Simulation summary

Calculations on HfI4 adsorbed on a full inhibitor layer of ethanol (bound by EtOH → C2H5O* + ½ H2; 5.7 per nm²) on clean (0001) surface of ruthenium (1.57 nm² surface unit cell, gas-phase pressure of 10 Pa) with transition-state theory on r²SCAN+rVV10 (remark: not checked against measurements; it binds more strongly between the inhibitors; rates may be too high at low temperature; with estimated vibrations) yield a log10 of the equilibrium fractional coverage of the molecular (non-dissociated) precursor state at 250 °C, ignoring its reactions of -9.4.
With transition-state theory on rev-vdW-DF2//r²SCAN+rVV10, we obtain for bis(ethylcyclopentadienyl)ruthenium adsorbed on Cu₂O(100) with 5.6×10¹⁴ cm⁻² bridging OH (copper native oxide model) (1.43 nm² surface unit cell, gas-phase pressure of 10 Pa) (remark: not checked against measurements) a log10 of the equilibrium fractional coverage of the molecular (non-dissociated) precursor state at 250 °C, ignoring its reactions of -6.2.
Calculations on MoO2Cl2 adsorbed on a full inhibitor layer of 1,2-ethanedithiol (bound by ethanedithiol + OH* → C2H5S2* + H2O; 2.7 per nm²), less one molecule per cell, on a-Al₂O₃ with an OH site density of 7.2 sites/nm² (1.11 nm² surface unit cell, gas-phase pressure of 10 Pa) with transition-state theory on r²SCAN+rVV10 (remark: not checked against measurements; one patch of a glass that a learned potential made; the slab has a lower form; with estimated vibrations) yield a log10 of the equilibrium fractional coverage of the molecular (non-dissociated) precursor state at 400 °C, ignoring its reactions of -3.7.
Calculations on HfCl4 adsorbed on a full inhibitor layer of pentanenitrile (bound by BuCN → C5H8N* + ½ H2; 2.7 per nm²) on clean (110) surface of tungsten (1.48 nm² surface unit cell, gas-phase pressure of 10 Pa) with transition-state theory on r²SCAN+rVV10 (remark: not checked against measurements; it binds more strongly between the inhibitors; rates may be too high at low temperature; with estimated vibrations) yield a log10 of the equilibrium fractional coverage of the molecular (non-dissociated) precursor state at 250 °C, ignoring its reactions of -8.3.